Simulation summary

At the r2SCAN+rVV10 level, C₁₂H₁₃CdI₂N₅ (P1̄) shows a field gradient Vzz (Cd) of 4.89 ×10²¹ V/m² and a field gradient's asymmetry (Cd) of 0.73.
At the r2SCAN+U level, Ba2Cr2Ti4O13 (C2/m) shows a gap slope with pressure of -11.7 meV/GPa, a calculated gap slope with log volume of 1.59 eV, a calculated least direct gap slope with log volume of 1.47 eV, a log moment slope with log volume of 0.13 and a hydrostatic bulk modulus of 136 GPa.
According to DFT-r2SCAN, MnPt₉Sn₂ (P4/mmm) has a site moments (Mn) of 4.16 μB.
At the DFT-HSE06 level, TcTeS (F4̄3m) shows a calculated least direct gap of 0.63 eV, a calculated band gap with spin-orbit coupling of 0.16 eV and a calculated least direct gap with spin-orbit coupling of 0.50 eV.
According to r2SCAN+U, PdF2-type NiF2 (Pa-3) has a nearest neighbours (Ni–F) of 2.03 Å.
At the DFT-r2SCAN level, Y₃Rh₂Pt (P4/mmm) shows a states at the Fermi level of 0.52 per eV per atom.
At the r2SCAN+U level, Ba₃ScTi₂O₈ (P3̄m1) shows a mean Bader charge (Ba) of 1.56 e, a mean Bader charge (Sc) of 2.00 e, a mean Bader charge (Ti) of 2.11 e and a mean Bader charge (O) of -1.36 e.
At the r2SCAN+rVV10 level, Ba₂IrPtN (P4/mmm) shows a field gradient Vzz (Ba) of -16.5 ×10²¹ V/m², a field gradient's asymmetry (Ba) of 0.61, a quadrupole coupling size (Ba) of 94.4 MHz, a highest NQR line (Ba) of 50.0 MHz, a field gradient Vzz (N) of -4.71 ×10²¹ V/m² and a field gradient's asymmetry (N) of 0.00.
According to r2SCAN+rVV10, Am₄OBr₆ (P6₃mc) has a hole mass (in the ab plane) of 26 m_e and a hole mass (along c) of 13 m_e.
At the DFT-r2SCAN level, Ca₂Ag₃RuO₆ (C2/m) shows a gap slope with pressure of -6.5 meV/GPa, a calculated gap slope with log volume of 0.63 eV, a calculated least direct gap slope with log volume of 0.63 eV, a log moment slope with log volume of 0.16 and a hydrostatic bulk modulus of 95.6 GPa.
At the DFT-r2SCAN level, Sc6NiP2 (P-62m) shows a reflectance (450 nm) of 41 %, a reflectance (550 nm) of 38 %, a reflectance (633 nm) of 45 % and a reflectance (650 nm) of 46 %.
According to DFT-r2SCAN, La₂SbO₂ (I4/mmm) has a nearest neighbours (La–O) of 2.37 Å and a nearest neighbours (La–Sb) of 3.67 Å.
According to DFT-r2SCAN, ZnGa₂Bi₂ (P4/mbm) has a quadrupole coupling size (Ga) of 16.2 MHz, a highest NQR line (Ga) of 8.49 MHz, a field gradient Vzz (Bi) of -12.3 ×10²¹ V/m², a field gradient's asymmetry (Bi) of 0.03, a quadrupole coupling size (Bi) of 125 MHz and a highest NQR line (Bi) of 20.9 MHz.
According to DFT-r2SCAN, Y₆UO₁₂ (R3̄) has a bulk modulus of 147 GPa.
At the DFT-r2SCAN level, Mn₂Ge (I4/mmm) shows a unscreened plasma energy of free electrons of 2.95 eV, a least unscreened plasma energy over polarisations of 2.08 eV, a lowest plasmon of 17.53 eV, a sunlight absorbed by an opaque piece of 44 %, a daylight through a 10 nm film of 23 % and a width of hyperbolic range of 0.00 eV.
At the DFT-HSE06 level, BaFe(CO₃)₂ (P1̄) shows a calculated band gap of 3.94 eV.